Calculated properties

## cubic RbAlO2 [Fd-3m, #227]
r2SCAN+rVV10 results
formation energy from the elements: -2.81 eV atom⁻¹

## orthorhombic TaCoSi [Pnma, #62]
r2SCAN+rVV10 results
formation energy from the elements: -0.69 eV atom⁻¹

## monoclinic Ni3PdSi4 [Pm, #6]
r²SCAN results
formation energy from the elements: -0.46 eV atom⁻¹

## rhombohedral La5Fe2B6 [R-3m, #166]
r2SCAN+rVV10 results
formation energy from the elements: -0.35 eV atom⁻¹

## tetragonal Cs3YF6 [I4/mmm, #139]
rev-vdW-DF2 results
formation energy from the elements: -3.37 eV atom⁻¹

## monoclinic CsIn5S8 [C2/m, #12]
r2SCAN+rVV10 results
formation energy from the elements: -0.92 eV atom⁻¹

## hexagonal Ca3La3(BO3)5 [P6_3mc, #186]
r²SCAN results
formation energy from the elements: -3.27 eV atom⁻¹

## tetradymite-type Hf2PTe2
r²SCAN results
formation energy from the elements: -1.17 eV atom⁻¹

## tetragonal Fe8Pt [I4/mmm, #139]
r²SCAN results
formation energy from the elements: -0.11 eV atom⁻¹

## orthorhombic Pr2Rh2Cu [Cmce, #64]
r²SCAN results
formation energy from the elements: -0.57 eV atom⁻¹

## cubic CaY2O4 [Fd-3m, #227]
r²SCAN results
formation energy from the elements: -3.63 eV atom⁻¹

## gamma-Nb4N3 [I4/mmm]
r²SCAN results
formation energy from the elements: -1.14 eV atom⁻¹